Computed values

Compound & Symmetry & Case & Theory & Remark & Largest principal self-force constant with all other atoms frozen [eV/Å²] & on-site IFC (intermediate axis, other atoms fixed) [eV/Å²] & on-site IFC (softest axis, other atoms fixed) [eV/Å²] \\
\hline
zinc blende CdTe & #216 & P_{Te}–Ag_{Cd}, charge -1, C3v symmetry, atom: the defect's P, with 1 Ag and 3 Cd as neighbours & r²SCAN & a nearby empty level may soften the modes too much & 8.06 & 7.62 & 5.48 \\
4H-SiC & - & F_{C}–C_{Si}, 4H polytype, charge +2, Cs symmetry, atom: the defect's F, with 2 Si as neighbours & r²SCAN & - & 6.66 & 4.76 & 3.56 \\
zinc blende InP & #216 & V_{P}–Be_{In}, charge +2, C3v symmetry, atom: the defect's Be, with 3 P as neighbours & r²SCAN & the defect has a further local mode, which wasn't calculated; further local modes may be missing & 8.93 & 8.92 & 3.54 \\
α-Al2O3 & - & Cl_{O} center, charge +1, C2 symmetry, atom: the defect's Cl, with 4 Al and 2 O as neighbours & r²SCAN & - & 30.3 & 22.0 & 10.1 \\
wurtzite AlN & #186 & C_{N}–C_{N}, charge +3, Cs symmetry, atom: the other of the defect's two C, with 1 C and 4 Al as neighbours & r²SCAN & - & 46.4 & 12.3 & 5.36 \\
2H-WSe2 & P63/mmc & O on Se's site next to a vacancy of W, 2H polytype, at the measured lattice, charge -3, Cs symmetry, atom: the defect's O, with 2 W as neighbours & r²SCAN & - & 20.2 & 12.4 & 5.70 \\
zinc blende SiGe & #216 & P_{Si}–P_{Ge}, an ordered alloy, charge 0, C3v symmetry, atom: the defect's P nearest to Ge, with 3 Ge as neighbours & r²SCAN & - & 12.1 & 12.1 & 4.81 \\
HfSiO4 & #141 & V_{Hf}–F_{O}, charge -1, C1 symmetry, atom: the defect's O, with 1 O, 1 Si and 1 Hf as neighbours & r²SCAN & - & 28.3 & 22.0 & 6.17 \\
zinc blende GaAs & #216 & V_{As}–Si_{As}, charge +2, Cs symmetry, atom: the defect's Si, with 4 Ga as neighbours & r²SCAN & - & 15.0 & 14.1 & 9.24 \\
monoclinic HfO2 & P21/c & Ti on Hf's site next to interstitial O, charge +1, C1 symmetry, atom: the defect's O, with 1 O and 3 Hf as neighbours & r²SCAN & - & 26.9 & 15.2 & 5.17 \\
c-In2O3 & - & O_{i}–Si_{In}, charge +1, C1 symmetry, atom: the defect's Si, with 5 O as neighbours & r²SCAN & - & 36.4 & 28.4 & 18.6 \\
rhombohedral LaAlO3 & - & N_{O}–N_{O}, charge +4, C1 symmetry, atom: the other of the defect's two N, with 1 N and 2 La as neighbours & r²SCAN & the structure may be metastable in r2SCAN & 134.2 & 6.43 & 4.50 \\